Calculated properties

Compound & Space group & Method & m_e* [mₑ] \\
\hline
BiSeI & P21/m & HSE12 & 0.26 \\